Computed values

Formula  Space group  Theory  Result
trigonal Mo2S3Se  P3m1  r2SCAN+rVV10 and r2SCAN  single-crystal elastic constant C11 220 GPa; single-crystal elastic constant C12 56.4 GPa; single-crystal elastic constant C13 10.9 GPa; single-crystal elastic constant C33 48.9 GPa; single-crystal elastic constant C44 15.4 GPa; single-crystal elastic constant C14 -0.1 GPa
monoclinic iron vanadium oxide (FeV3O8)  Cm  r2SCAN+U and HSE06  single-crystal elastic constant C44 49.8 GPa; single-crystal elastic constant C55 55.6 GPa; single-crystal elastic constant C66 55.4 GPa; single-crystal elastic constant C15 2.8 GPa; single-crystal elastic constant C25 -2.7 GPa; single-crystal elastic constant C35 15.4 GPa
orthorhombic barium thulium indium selenide (Ba2TmInSe5)  Cmc21  r2SCAN+rVV10 and r2SCAN  single-crystal elastic constant C11 90.9 GPa; single-crystal elastic constant C12 23.4 GPa; single-crystal elastic constant C13 32.6 GPa; single-crystal elastic constant C22 55.8 GPa; single-crystal elastic constant C23 28.5 GPa; single-crystal elastic constant C33 63.3 GPa
tetragonal nickel aluminum chromium oxide (NiAlCrO4)  P4122  r2SCAN+U and HSE06  single-crystal elastic constant C11 367 GPa; single-crystal elastic constant C12 139 GPa; single-crystal elastic constant C13 161 GPa; single-crystal elastic constant C33 341 GPa; single-crystal elastic constant C44 110 GPa; single-crystal elastic constant C66 92.7 GPa
Ta2NiRuSn2  I-42d  r2SCAN  single-crystal elastic constant C11 283 GPa; single-crystal elastic constant C12 120 GPa; single-crystal elastic constant C13 118 GPa; single-crystal elastic constant C33 281 GPa; single-crystal elastic constant C44 79.6 GPa; single-crystal elastic constant C66 79.6 GPa
cubic Ti-Ru-Ir-Al compound TiRuIrAl  F-43m  r2SCAN  single-crystal elastic constant C11 454 GPa; single-crystal elastic constant C12 143 GPa; single-crystal elastic constant C44 145 GPa
monoclinic CaGeTe2  Pm  r2SCAN+rVV10 and r2SCAN  single-crystal elastic constant C46 3.1 GPa
Y3BO6  Cmc21  r2SCAN  single-crystal elastic constant C11 271 GPa; single-crystal elastic constant C12 74.5 GPa; single-crystal elastic constant C13 104 GPa; single-crystal elastic constant C22 226 GPa; single-crystal elastic constant C23 94.1 GPa; single-crystal elastic constant C33 313 GPa